Calculated properties

Within LAK on r2SCAN geometries, an O atom (bonded to 3 In; 3.77 Å from the defect) at interstitial H (charge -1; as a hydroxyl; nearest metals Ga at 2.3 Å, In at 2.8 Å, In at 2.9 Å, In at 3.2 Å and In at 3.3 Å) in amorphous InGaZnO4 (remark: such values missed their lab check; a learned potential made the glass; it may ionize in a larger cell; metals trap two of the electrons, and in HSE06 such forms are almost never as stable as charge +1) is found to have an oxygen-17 quadrupolar coupling C_Q of 4.43 MHz.